isolated Mn adatom on Cu(111) under 1.5% biaxial compressive strain | r2SCAN+rVV10 | nearest-neighbour distance to Cu at the preferred adsorption site: 2.47 Å | vertical adatom height in the most favourable adsorption site, referenced to the clean surface's outermost atom: 1.96 Å | net Bader charge at the lowest-energy adsorption site: 0.60 e | absolute Hirshfeld spin moment of the adatom at its most stable site: 4.86 μ_B | energy cost of moving from the fcc to the hcp hollow: 0.010 eV
a single Co adatom on two layers of pseudomorphic Cu on Rh(111) | DFT-PBEsol (remark: the added element's arrangement is assumed) | nearest-neighbour distance to Cu at the preferred adsorption site: 2.31 Å | vertical adatom height in the most favourable adsorption site, referenced to the clean surface's outermost atom: 1.59 Å | net Bader charge at the lowest-energy adsorption site: 0.11 e | absolute Hirshfeld spin moment of the adatom at its most stable site: 2.05 μ_B | energy cost of moving from the fcc to the hcp hollow: -0.020 eV
one Cu adatom on pseudomorphic 2 ML Cu/W(110) | r2SCAN+rVV10 (remark: the added element's arrangement is assumed) | shortest distance to an Cu atom at the transition state of the lowest-barrier hop: 2.33 Å | elevation above the unadsorbed surface's outermost atom at the activated state of the easiest hop: 0.74 Å | net Bader charge at the saddle point of the lowest-energy hopping path: -0.10 e | abs(μ_spin) on the adatom (Hirshfeld, easiest-hop saddle): 0.00 μ_B